When the reaction AlH2* + F* + H2(g) → AlH3* + HF(g) at a top Al atom (originally bonded to 6 F) on sixfold-coordinated site on the α-AlF3 (01-12) surface (cell area 1.92 nm²) is calculated with r2SCAN+rVV10 (remark: not checked against measurements), the reaction energy of the ligand's uptake is 2.32 eV.
When the reaction Y(acac)* + F* + Hacac(g) → Y(acac)2* + HF(g) at the added Y atom (originally bonded to 6 F) on YF3(010) surface with one added formula unit of YF3 (cell area 1.66 nm²) is calculated with rev-vdW-DF2//r2SCAN+rVV10 (remark: not checked against measurements), the reaction energy of the ligand's uptake is 0.19 eV.